Within r²SCAN, the (001) surface of ZrO2 in P42/nmc is found to have a surface formation energy of 1.39 J m⁻². In experiments on ZrO2 (tetragonal, P42/nmc), the mean surface energy is 0.9 J/m² (powder, nanostructure, surface enthalpy, nanocrystalline, area from XRD crystallite size, oxide melt solution calorimetry).